Within HSEsol, Na2LiAs (P63/mmc) is found to have a calculated minimum vertical band gap of 1.078 eV.